DFT results

W₃MnMgN₅ (space group Cm) (element: N) was studied in r²SCAN, initial state alone, where its mean initial-state EB(N 1s) equals 397.88 eV and its maximum N 1s BE difference between sites (initial-state estimate) equals 2.05 eV.